First-principles data

hybrid DFT (HSE06) gives tetragonal LaCdAsO in P4/nmm, tetragonal (carriers: electrons) a HSE06 minimum same-k energy spacing from the lowest conduction band to the next near the conduction band minimum (up to 5 eV) of 0.06 eV.
hybrid DFT (HSE06) gives tetragonal Ga4SnSb2Se in I-42m, tetragonal a HSE06 minimum same-k energy spacing from the lowest conduction band to the next near the conduction band minimum (up to 5 eV) of 0.64 eV.
hybrid DFT (HSE06) gives kesterite Cu2ZnSnS4 a HSE06 minimum same-k energy spacing from the lowest conduction band to the next near the conduction band minimum (up to 5 eV) of 1.56 eV.
hybrid DFT (HSE06) predicts that tetragonal NdZnSbO in P4/nmm, tetragonal (remark: without spin-orbit coupling) has a HSE06 minimum same-k energy spacing from the lowest conduction band to the next near the conduction band minimum (up to 5 eV) of 0.76 eV.
hybrid DFT (HSE06) gives tetragonal Ag2MgSiS4 in I-42m, tetragonal a HSE06 minimum same-k energy spacing from the lowest conduction band to the next near the conduction band minimum (up to 5 eV) of 1.26 eV.
hybrid DFT (HSE06) predicts that trigonal Hg5Te4S in P3m1, trigonal (carriers: electrons) has a HSE06 minimum same-k energy spacing from the lowest conduction band to the next near the conduction band minimum (up to 5 eV) of 0.19 eV.
hybrid DFT (HSE06) gives BaAu2GeSe4 in I222 a HSE06 minimum same-k energy spacing from the lowest conduction band to the next near the conduction band minimum (up to 5 eV) of 1.47 eV.
hybrid DFT (HSE06) gives tetragonal Ag2CdGeTe4 in I-4, tetragonal a HSE06 minimum same-k energy spacing from the lowest conduction band to the next near the conduction band minimum (up to 5 eV) of 1.48 eV.
hybrid DFT (HSE06) gives orthorhombic NaTaO3 in Pnma (carriers: electrons) a HSE06 minimum same-k energy spacing from the lowest conduction band to the next near the conduction band minimum (up to 5 eV) of 0.02 eV.
hybrid DFT (HSE06) gives triclinic Bi3SbO7 in P-1, triclinic a HSE06 minimum same-k energy spacing from the lowest conduction band to the next near the conduction band minimum (up to 5 eV) of 0.20 eV, a larger of the average electron and hole effective masses in HSE06 of 3.09 m0 and an electron-hole mass asymmetry (larger mean m* over smaller mean m*, HSE06) of 3.13.
hybrid DFT (HSE06) gives rhombohedral LaWN3 a HSE06 minimum same-k energy spacing from the lowest conduction band to the next near the conduction band minimum (up to 5 eV) of 0.08 eV.
hybrid DFT (HSE06) gives chalcopyrite ZnGeP2 in I-42d (carriers: electrons) a HSE06 minimum same-k energy spacing from the lowest conduction band to the next near the conduction band minimum (up to 5 eV) of 0.00 eV.